{"formula": "monoclinic SbVSe2Te2", "sg": "P2/m, no. 10", "case": "biaxially strained by +2% in the (100) plane, cell otherwise fixed", "xc": "PBEsol", "average nearest-neighbour interatomic distance [Å]": 2.606, "d_min(Se–first shell) [Å]": 2.463, "first-shell Se bond distance (max.) [Å]": 2.799}